Simulation summary

With DFT (r2SCAN), we obtain for defect chalcopyrite HgGa₂Te₄ a bulk modulus of 31 GPa.

Calculations on Cu3 Mg2 Zn1 (space group P6₃/mmc, No. 194) with derived from VASP (r2SCAN) and from the RPA on formation and cohesion (on r2SCAN's orbitals) yield a disagreement between the RPA's formation energy and the functional's of 0.02 eV per atom.